ordered Sn0.5Si0.5O2 (P-42_1m, #113) | rigid-ion Morse (force field) | stiffness matrix element C44 95.49 GPa | Voigt-Reuss-Hill Poisson ratio ν_VRH 0.290 | vL (polycrystal) 8.441 km s⁻¹ | shear sound speed (polycrystalline) 4.590 km s⁻¹ | Debye temperature ΘD from the average sound velocity 705.8 K
ordered ZnS0.2Te0.8 (R3m, #160) | Stillinger-Weber (force field) | stiffness matrix element C44 23.16 GPa | Voigt-Reuss-Hill Poisson ratio ν_VRH 0.329 | vL (polycrystal) 4.394 km s⁻¹ | shear sound speed (polycrystalline) 2.218 km s⁻¹ | Debye temperature ΘD from the average sound velocity 248.2 K
RbAg4In6 (P-6m2, #187) | SevenNet-l3i5 (machine-learned potential) | stiffness matrix element C44 9.08 GPa | Voigt-Reuss-Hill Poisson ratio ν_VRH 0.410 | vL (polycrystal) 2.581 km s⁻¹ | shear sound speed (polycrystalline) 1.009 km s⁻¹ | Debye temperature ΘD from the average sound velocity 115.8 K
FeCo3Ni (R3m, #160) | MEAM (force field) | stiffness matrix element C44 70.38 GPa | Voigt-Reuss-Hill Poisson ratio ν_VRH 0.321 | vL (polycrystal) 5.946 km s⁻¹ | shear sound speed (polycrystalline) 3.054 km s⁻¹ | Debye temperature ΘD from the average sound velocity 455.2 K
Na2Zn2SiSe (P4mm, #99) | PET-OMAD-S (machine-learned potential) | stiffness matrix element C44 5.62 GPa
TiTaW2Mo4 (R-3m, #166) | SevenNet-0 (machine-learned potential) | stiffness matrix element C44 46.69 GPa
MgCo2O3 (P3m1) | rigid-ion Morse (force field) (remark: not the ground state) | stiffness matrix element C44 28.05 GPa | Voigt-Reuss-Hill Poisson ratio ν_VRH 0.377 | vL (polycrystal) 6.086 km s⁻¹ | shear sound speed (polycrystalline) 2.706 km s⁻¹ | Debye temperature ΘD from the average sound velocity 396.5 K
In6AlBN8 (P-42m, #111) | GFN1-xTB (tight binding) | stiffness matrix element C44 44.81 GPa
HfZrSnS6 (P3m1, #156) | PET-OMAD-S+D3(BJ) (machine-learned potential) | stiffness matrix element C44 17.48 GPa | Voigt-Reuss-Hill Poisson ratio ν_VRH 0.234
ordered W0.75Mo0.25S3 (P4/mmm, #123) | PET-MAD-S 1.6 (machine-learned potential) | stiffness matrix element C44 14.15 GPa
ZrTa (R-3m) | EAM (force field) | stiffness matrix element C44 21.80 GPa | Voigt-Reuss-Hill Poisson ratio ν_VRH 0.395 | vL (polycrystal) 3.624 km s⁻¹ | shear sound speed (polycrystalline) 1.508 km s⁻¹ | Debye temperature ΘD from the average sound velocity 185.3 K
AlTaCSi (R3m, #160) | MACE-MPA-0 (machine-learned potential) | stiffness matrix element C44 11.24 GPa | Voigt-Reuss-Hill Poisson ratio ν_VRH 0.399